LDA on r2SCAN+rVV10 geometries predicts that a free-standing Hf0.5Zr0.5O2 slab (parent phase: monoclinic P21/c, orientation: (-111), cation layers: 6) (Hf and Zr in alternate planes, bare, doped with 1 Sr for Hf and 1 O vacancy per 44 Å² cell, dopants in the middle layers) (remark: not checked against measurements) has a dissolution energy of rocksalt SrO with displaced host cations forming monoclinic HfO2 of 1.577 eV per Sr and a magnitude of the doping-induced change in the vacuum-level step of 0.09 eV.
PBEsol on r2SCAN+rVV10 geometries predicts that a free-standing (001) slab of polar orthorhombic (Pca21) ZrO2 with 6 cation layers (polar axis c, 1×2 cell, with 2 × (OH⁻ added on the positive face and H⁺ added on the negative face), doped with 1 Sr for Zr and 1 O vacancy per 53 Å² cell, dopants in the outermost cation layer at the polarization's negative face) (remark: not checked against measurements) has a dissolution energy of rocksalt SrO with displaced host cations forming monoclinic ZrO2 of -1.470 eV per Sr.